{"formula": "near-interface V_Si at SiO2/relaxed Si0.25Ge0.75(001)", "case": "2.4 Å into the Si0.25Ge0.75 from interface 1, at a site bonded to 2 Ge + 2 Si", "xc": "HISS", "remark": "one site in one model; includes a wider rearrangement of the stack; not converged with the cell's size; the same calculation in HSE06 missed its lab check", "effective correlation energy U (charge -1) [eV]": 0.46}
{"formula": "gaseous Ni(dmamp)", "case": "name: (1-dimethylamino-2-methyl-2-propoxo)nickel", "xc": "binary-encounter-Bethe (BEB) theory on G0W0 levels//ωB97X-D3(BJ)", "remark": "not checked against measurements", "total electron-impact ionization cross section at 50 eV [Å²]": 24.8, "total electron-impact ionization cross section at 70 eV [Å²]": 26.7, "total electron-impact ionization cross section at 100 eV [Å²]": 26.6, "total electron-impact ionization cross section at 200 eV [Å²]": 22.2, "total electron-impact ionization cross section at 500 eV [Å²]": 13.8, "total electron-impact ionization cross section at 1000 eV [Å²]": 8.62}
{"formula": "protolytic elimination of HCl from MoO2Cl2 + PH3 to form MoO2(PH2)Cl in the gas phase", "xc": "ωB97M-V//ωB97X-D3(BJ)", "Eckart tunneling factor at the highest transition state (100 °C)": 1.5, "Eckart tunneling factor at the highest transition state (200 °C)": 1.3, "Eckart tunneling factor at the highest transition state (300 °C)": 1.2, "Eckart tunneling factor at the highest transition state (400 °C)": 1.1}
{"formula": "bare, unpassivated (110) GaAs", "case": "W atom (in F5W; bonded to 5 F, and to As of the surface) of the adsorbed product of the step WF6 → WF5* + F*, coverage 0.74 per nm²", "xc": "r²SCAN on r²SCAN+rVV10 geometries", "remark": "the product may have lower forms", "Bader charge of W (ground state) [e]": 2.95}
{"formula": "amorphous SiO2 with 4.1 F per nm²", "case": "ligand transfer F* + GeCl4 → Cl* + GeFCl3, which hands Cl to a top Si atom (originally bonded to 3 O and 1 F), 1.45 nm² cell", "xc": "transition-state theory on rev-vdW-DF2//r²SCAN+rVV10", "remark": "r2SCAN+rVV10 missed its lab check on barriers; one patch of a glass that a learned potential made; the surface is metastable, as it has a lower form", "log10 of the rate of crossing the barrier in s⁻¹ (from the gas at 1 Torr, per free site, 150 °C)": -18.1, "log10 of the rate of crossing the barrier in s⁻¹ (from the gas at 1 Torr, per free site, 250 °C)": -14.5, "log10 of the rate of crossing the barrier in s⁻¹ (from the gas at 1 Torr, per free site, 350 °C)": -12.0, "log10 of the rate constant of crossing the barrier in s⁻¹ (from the adsorbed state, 150 °C)": -11.6, "log10 of the rate constant of crossing the barrier in s⁻¹ (from the adsorbed state, 250 °C)": -7.1, "log10 of the rate constant of crossing the barrier in s⁻¹ (from the adsorbed state, 350 °C)": -4.1}
{"formula": "SiO2 on Si0.5Ge0.5(001) coherently strained to Si", "case": "Si dangling bond (backed by two Si and one Ge, a centre of the Pb family) near the interface, 0.9 Å into the Si0.5Ge0.5 from interface 1, total charge 0, reaction: Si-H → bare Si + H on a nearby anion", "xc": "r2SCAN meta-GGA", "remark": "one path at one site in one model; only H's modes are counted; the same calculation in HSE06 missed its lab check", "zero-point correction to the forward barrier (with hydrogen) [eV]": -0.070, "zero-point correction to the forward barrier (with deuterium) [eV]": -0.050, "zero-point correction to the reverse barrier (with hydrogen) [eV]": -0.144, "zero-point correction to the reverse barrier (with deuterium) [eV]": -0.102, "zero-point correction to the reaction energy (with hydrogen) [eV]": 0.074, "zero-point correction to the reaction energy (with deuterium) [eV]": 0.052}
{"formula": "wurtzite GaN", "case": "(Be(Ga)–Mn(Ga)) defect complex, in its lowest form at each charge", "xc": "r2SCAN meta-GGA", "remark": "its two charges lie on unlike sites or axes; not checked against measurements", "transition level above valence band (0/-1) [eV]": 1.27, "pressure coefficient of the transition level's height above the valence band (0/-1) [meV/GPa]": 11, "pressure coefficient of the transition level's depth below the conduction band (0/-1) [meV/GPa]": 24}
{"formula": "GaN (space group P63mc) doped with 2.7×10²¹ cm⁻³ P (6.25% of the N sublattice)", "case": "periodic array of neutral dopants, at the undoped r2SCAN lattice, no spin-orbit coupling", "xc": "LAK on r²SCAN geometries", "remark": "not checked against measurements", "dopant scattering potential for electrons (rms matrix element times cell volume, between states 0.61 Å⁻¹ apart and 1.21 eV from the band edge) [eV Å³]": 36}